formula & symmetry & system & theory & remark & eigenvalue of A(²⁹Si) closest to zero [MHz] & middle principal silicon-29 HFC value by magnitude [MHz] & largest-magnitude principal component of A(²⁹Si) [MHz] \\
\hline
4H-silicon carbide & P63mc, No. 186 & vacancy–Ge defect pair (Va(C)–Ge(Si)), 4H polytype, charge +1, spin 1/2, on the hexagonal site of Si and the quasi-cubic site of C, about Cs symmetry, nucleus: Si with 4 C at 1.87 to 1.88 Å, 3.07 Å from the atom with the most spin & HSE & the isotropic part lacks core polarization & -11.3 & -12.2 & -15.8 \\
c-silicon & - & Se-vacancy complex (Va(Si)–Se(Si)), charge 0, spin 1, about C3v symmetry, nucleus: Si with 4 Si at 2.36 Å, 3.96 Å from the atom with the most spin, mean of 3 alike & HSE & the ground state is unsure; the isotropic part lacks core polarization & -8.29 & -8.53 & -13.2 \\
low quartz (silica) & - & N interstitial defect (N(i)), charge 0, spin 1/2, about C1 symmetry, nucleus: Si with 3 O at 1.60 Å and 1 N at 1.74 Å, 2.56 Å from the atom with the most spin & HSE & the isotropic part lacks core polarization & 19.3 & 20.8 & 22.3 \\
beta-Si3N4 & P63/m & Y on Si's site, charge +1, spin 1, about Cs symmetry, nucleus: Si with 4 N at 1.70 to 1.78 Å, 1.78 Å from the atom with the most spin & HSE & the isotropic part lacks core polarization & 19.7 & 21.6 & 22.4 \\